Calculated properties

The (110) surface plane of cubic Fr2Se (francium selenide) [Fm-3m] (film thickness 11.9 Å) was studied in r2SCAN, where its surface energy equals 0.2 J/m2.